[AM05] trigonal Al4As6BIn (P3m1): calculated band gap Eg = 0.0 eV
[HSE06] tetragonal CaIn2Se4 (P-42m): lowest q = 0 optical phonon frequency ν_opt (minus sign if imaginary) = 54.81 cm^-1